Simulation summary

formula, space group, case, functional, distance between W and its nearest neighbor N in the +2 charge state [angstrom], "W off-site displacement, q = +2 [angstrom]", distance between W and its nearest neighbor N in the +1 charge state [angstrom], "W off-site displacement, q = +1 [angstrom]", distance between W and its nearest neighbor N in the 0 charge state [angstrom], "W off-site displacement, q = 0 [angstrom]"
orthorhombic silicon carbodiimide nitride (Si2CN4), "Aea2, no. 41", W_C defect, hybrid DFT (HSE06), 1.73, 1.21, 1.74, 1.23, 1.77, 1.23